Computed values

Crystal, Space group, System, Theory, Remark, Result
AuCu2AsTe4, I-42m, -, HSE03, -, electronic density of states near the Fermi level (within about 0.2 eV) 0.106 states/eV per atom
CuZn2Ge, "P63/mmc, #194", in the unit cell of IrZn2Ge, r2SCAN+rVV10, -, electronic density of states near the Fermi level (within about 0.2 eV) 0.300 states/eV per atom
Pb4GeSn3, "Cmm2, #35", -, LDA, without LO-TO splitting, maximum zone-center phonon frequency (no LO-TO splitting) 196 cm^-1
Mo4GaC2As, "P-6m2, #187", -, PBEsol, -, lowest optical-branch frequency at the BZ center (negative for an imaginary mode) 64.81 cm^-1; ab-plane electron-phonon resistivity at room temperature 33.92 micro-ohm cm; phonon-limited resistivity along the c axis at room temperature 99.49 micro-ohm cm; λe-ph 1.004; average distance an electron travels between collisions at room temperature 2.263 nm
ZrGaAl2, "I4/mmm, #139", -, PBEsol, -, electronic density of states near the Fermi level (within about 0.2 eV) 0.310 states/eV per atom; mean Fermi speed 6.672 10⁵ m/s
Y4Te3Se4, "C2/m, #12", -, PBEsol, -, "average electronic part of the relative permittivity 9.383; n_avg (long-wavelength limit, mean over directions) 3.063"
CN2OS2, P212121, -, rVV10, without LO-TO splitting, maximum zone-center phonon frequency (no LO-TO splitting) 2136 cm^-1
BaCoIrO6, "P312, #149", -, HSE06, -, largest normal-mode wavenumber at the simulation cell's Brillouin-zone center 769.7 cm^-1; ΔE_mix vs. P-31m BaIr2O6 and P-31m BaCo2O6 -97.83 meV/atom